Calculated properties

crystal	space group	method	result
FeAu2	I4/mmm	DFT-r2SCAN	closest Fe–Au contact distance 2.73 Å
YScPtAu	P4mm	DFT-r2SCAN	closest Sc–Pt contact distance 2.84 Å; closest Sc–Au contact distance 2.92 Å; closest Y–Pt contact distance 3.04 Å
Pd3Ag2Ga	Cmmm	DFT-r2SCAN	closest Pd–Ga contact distance 2.60 Å; closest Pd–Ag contact distance 2.69 Å
Rb2U3S6	C2/m	r²SCAN+rVV10	closest U–S contact distance 2.76 Å; closest Rb–S contact distance 3.36 Å
Mn2VCl6	C2/m	r²SCAN+U+rVV10	closest V–Cl contact distance 2.50 Å; closest Mn–Cl contact distance 2.53 Å
Cs4Cl3F	Cmmm	r²SCAN+rVV10	closest Cs–F contact distance 3.07 Å; closest Cs–Cl contact distance 3.35 Å
LaZnBiO	P4/nmm	DFT-r2SCAN	closest La–O contact distance 2.42 Å; closest Zn–Bi contact distance 2.79 Å
MoH5C9O3F3	P1	r²SCAN+rVV10	closest H–C contact distance 1.08 Å; closest C–O contact distance 1.15 Å; closest C–F contact distance 1.36 Å; closest Mo–C contact distance 1.98 Å
La2B4O9	P-1	DFT-r2SCAN	closest B–O contact distance 1.37 Å; closest La–O contact distance 2.39 Å
NbNiPt5	P4/mmm	DFT-r2SCAN	closest Ni–Pt contact distance 2.50 Å; closest Nb–Pt contact distance 2.77 Å; shortest Pt–Pt distance 2.77 Å
KIn2Sn2Cl7	Imm2	r²SCAN+rVV10	closest Sn–Cl contact distance 2.54 Å; closest In–Cl contact distance 2.82 Å; closest K–Cl contact distance 3.33 Å
IrPt5Zn6	P2/m	DFT-r2SCAN	closest Ir–Zn contact distance 2.62 Å; closest Pt–Zn contact distance 2.64 Å
BaSn4(PO4)6	R-3	DFT-r2SCAN	closest P–O contact distance 1.52 Å; closest Sn–O contact distance 2.00 Å; closest Ba–O contact distance 2.70 Å
Ni3Ga2Al	P4/mmm	DFT-r2SCAN	closest Ni–Al contact distance 2.48 Å; closest Ni–Ga contact distance 2.49 Å
Sc2WCo5B2	P4/mbm	DFT-r2SCAN	closest Co–B contact distance 2.07 Å; closest W–Co contact distance 2.54 Å; closest Sc–B contact distance 2.58 Å
FeRh2Cu2	R-3m	DFT-r2SCAN	closest Fe–Cu contact distance 2.47 Å; closest Fe–Rh contact distance 2.53 Å
Ce4C2Br5	Immm	r²SCAN+rVV10	shortest C–C distance 1.42 Å; closest Ce–C contact distance 2.29 Å; closest Ce–Br contact distance 3.03 Å
Zr2Ir3PtSi4	P-4m2	DFT-r2SCAN	closest Ir–Si contact distance 2.29 Å; closest Pt–Si contact distance 2.44 Å; closest Zr–Si contact distance 3.00 Å
Rb4HI2Cl	P2/m	r²SCAN+rVV10	closest Rb–H contact distance 3.19 Å; closest Rb–Cl contact distance 3.28 Å; closest Rb–I contact distance 3.56 Å
CsCuPS4	I4/mcm	r²SCAN+rVV10	closest P–S contact distance 2.05 Å; closest Cu–S contact distance 2.30 Å; closest Cs–S contact distance 3.59 Å
Ni12PtGa3	P4/mmm	DFT-r2SCAN	closest Ni–Ga contact distance 2.49 Å; shortest Ni–Ni distance 2.50 Å; closest Ni–Pt contact distance 2.52 Å
LiTl3Sb2Se6	C2/m	r²SCAN+rVV10	closest Li–Se contact distance 2.77 Å; closest Sb–Se contact distance 2.80 Å; closest Tl–Se contact distance 3.08 Å
Mg3CuAu2	Cmmm	DFT-r2SCAN	closest Mg–Au contact distance 2.76 Å; closest Mg–Cu contact distance 2.77 Å
CaMg4Ge3	P4/mmm	DFT-r2SCAN	shortest Ge–Ge distance 2.50 Å; closest Mg–Ge contact distance 2.71 Å; closest Ca–Ge contact distance 3.40 Å
V4C2SbS	P-6m2	DFT-r2SCAN	closest V–C contact distance 2.04 Å; closest V–S contact distance 2.44 Å; closest V–Sb contact distance 2.84 Å
La3Ag4Sn2Ge2	Immm	DFT-r2SCAN	shortest Ge–Ge distance 2.57 Å; closest Ag–Ge contact distance 2.65 Å; closest Ag–Sn contact distance 2.86 Å; closest La–Ag contact distance 3.26 Å; closest La–Ge contact distance 3.30 Å
SrPdGa2Ge	Imm2	DFT-r2SCAN	closest Pd–Ga contact distance 2.56 Å; closest Ga–Ge contact distance 2.57 Å; closest Sr–Ge contact distance 3.29 Å
PbVBr4	C2/m	r²SCAN+U+rVV10	closest V–Br contact distance 2.67 Å; closest Pb–Br contact distance 3.01 Å
La4IrPd	P2_1/m	DFT-r2SCAN	closest La–Ir contact distance 2.78 Å; closest La–Pd contact distance 2.91 Å
Ba2MgGa3	Imm2	DFT-r2SCAN	shortest Ga–Ga distance 2.56 Å; closest Mg–Ga contact distance 2.85 Å; closest Ba–Ga contact distance 3.54 Å
CaNiCuAl	R3m	DFT-r2SCAN	closest Ni–Al contact distance 2.42 Å; closest Cu–Al contact distance 2.45 Å; closest Ca–Ni contact distance 2.79 Å
Y3CuIn5	P-62m	DFT-r2SCAN	closest Cu–In contact distance 2.84 Å; shortest In–In distance 2.93 Å; closest Y–Cu contact distance 2.97 Å